First-principles data

With RPBE on rescaled r2SCAN geometries, we obtain for P trapped at a vacancy of Nb in NbSi2 (P6222) (P next to 4 Nb and 9 Si, host Si displaced off the lattice sites) (remark: not checked against measurements) an interstitial P–vacancy binding energy without zero-point correction (positive = attractive) of 2.39 eV and a trapping energy of interstitial phosphorus at the vacancy (positive if trapping is favourable, including r2SCAN zero-point energy) of 2.41 eV.
Calculations on P bound to the Mo vacancy in cubic trimolybdenum silicide (Pm3̄n) (6 Mo and 3 Si around the phosphorus atom) with r2SCAN+rVV10 on rescaled r2SCAN geometries (remark: not checked against measurements) yield an interstitial P–vacancy binding energy without zero-point correction (positive = attractive) of 6.46 eV and a trapping energy of interstitial phosphorus at the vacancy (positive if trapping is favourable, including r2SCAN zero-point energy) of 6.49 eV.
With r2SCAN, we obtain for P bound to the Al vacancy in cubic platinum dialuminide (Fm3̄m) (4 Pt and 6 Al around the phosphorus atom) (remark: not checked against measurements; the lowest interstitial has a host atom off its site, which may take a high barrier to reach; in the undisturbed crystal it would dissolve less, bind to vacancies much more strongly and perhaps move faster) an interstitial P–vacancy binding energy without zero-point correction (positive = attractive) of 1.59 eV and an E_b of interstitial P to the vacancy (with ZPE, E_b > 0 for attraction) of 1.58 eV.
Calculations on P bound to the Si vacancy in orthorhombic iridium monosilicide (Pnma) (6 Ir and 2 Si around the phosphorus atom) with PBEsol on rescaled r2SCAN geometries (remark: not checked against measurements; the lowest interstitial has a host atom off its site, which may take a high barrier to reach; in the undisturbed crystal it would dissolve less, bind to vacancies more strongly and perhaps move faster) yield an interstitial P–vacancy binding energy without zero-point correction (positive = attractive) of 5.37 eV and a trapping energy of interstitial phosphorus at the vacancy (positive if trapping is favourable, including r2SCAN zero-point energy) of 5.37 eV.